[r²SCAN+rVV10] TiSi2O6 with an amorphous structure, reaction Ti-O + NH3 → Ti-NH2 + H-O of one molecule with one Ti-O bond, single representative site, r(Ti–O) = 1.93 Å, 5 O on the target Ti, 3 Ti on the leaving O, angles to the bond 92°/128°, before the molecule is introduced (remark: a learned potential made the glass): Bader charge of the attacked Ti = 2.27 e, Bader charge of the leaving O = -1.18 e